At the r²SCAN level, the complex formed by a gallium-on-arsenic antisite and hydrogen at an interstitial site in zinc-blende gallium arsenide (charge -1, Cs symmetry) (remark: the cell may be too small) shows a ⟨d(H–Ga)⟩ (defect H, 2 neighbors, 64-site cell, 1 k-point) of 1.645 Å and a total spin magnetic moment of 0 μB.